LAK on r2SCAN geometries predicts that an O atom (bonded to 2 Ga and 2 Zn at 1.89 to 2.12 Å) in amorphous mixed oxide of indium, gallium and zinc in the atomic proportions 1:3:2 (defect-free quenched configuration #3) (remark: such values missed their lab check; a learned potential made the glass) has a quadrupole coupling C_Q of ¹⁷O of -3.46 MHz.